orthorhombic In₃P₂As (Imm2) by LDA (remark: doubtful: it includes the strain energy of another functional's geometry) -> energy relative to the Pmm2 order -1.229 meV/atom
Ga3AlP2As2 (I212121) by PET-OMat-S (machine-learned potential) -> energy relative to the Pmm2 order 0.382 meV/atom
orthorhombic ordered Hg₀.₅Cd₀.₅Se₀.₅Te₀.₅ (P222₁) by r2SCAN -> energy relative to the Pmm2 order -0.733 meV/atom
In4PAs3 (Fmm2) by HSE06 (remark: doubtful: it includes the strain energy of another functional's geometry) -> energy relative to the Pmm2 order -0.719 meV/atom
orthorhombic ordered Sc₀.₅Al₀.₂₅In₀.₂₅N (Pmmm) by PBE (remark: doubtful: it includes the strain energy of another functional's geometry) -> energy relative to the Pmm2 order -13.41 meV/atom
orthorhombic ordered In₀.₂₅Al₀.₇₅P₀.₅As₀.₅ (I2₁2₁2₁) by PBEsol -> energy relative to the Pmm2 order -4.493 meV/atom
Ba2ScTaO6 (P4/mmm), P4/mmm order with 67% unlike pairs by SCAN (remark: doubtful: it includes the strain energy of another functional's geometry) -> energy relative to the Pmm2 order -39.38 meV/atom
YSc2AlN4 (C2) by LAK (remark: doubtful: it includes the strain energy of another functional's geometry) -> energy relative to the Pmm2 order -43.28 meV/atom
monoclinic ordered Sc₀.₅In₀.₂₅Ga₀.₂₅N (C2) by LDA -> energy relative to the Pmm2 order 5.492 meV/atom
orthorhombic Pb₂ZrSnO₆ (Amm2) by LDA -> energy relative to the Pmm2 order -12.14 meV/atom
orthorhombic ordered InP₀.₂₅As₀.₅Sb₀.₂₅ (Aem2) by PBE -> energy relative to the Pmm2 order 4.062 meV/atom
tetragonal ordered InP₀.₅Sb₀.₅ (P4̄m2), P4̄m2 site ordering, fraction of unlike pairs = 50% by LAK (remark: doubtful: it includes the strain energy of another functional's geometry) -> energy relative to the Pmm2 order 0.045 meV/atom
cubic Ba₂TiSnO₆ (Fm3̄m) by HSEsol (remark: doubtful: it includes the strain energy of another functional's geometry) -> energy relative to the Pmm2 order -5.318 meV/atom
orthorhombic ordered MoS₁.₅Se₀.₅ (Pmn2₁) by PET-MAD-S 1.6+D3(BJ) (machine-learned potential) -> energy relative to the Pmm2 order -1.086 meV/atom
tetragonal ordered InSb₀.₅As₀.₅ (P4̄m2), P4̄m2 site ordering, fraction of unlike pairs = 22% by LDA (remark: doubtful: it includes the strain energy of another functional's geometry) -> energy relative to the Pmm2 order -2.225 meV/atom
orthorhombic ordered Sn₀.₇₅Ge₀.₂₅O₂ (Cmmm) by rigid-ion Morse (force field) -> energy relative to the Pmm2 order -12.95 meV/atom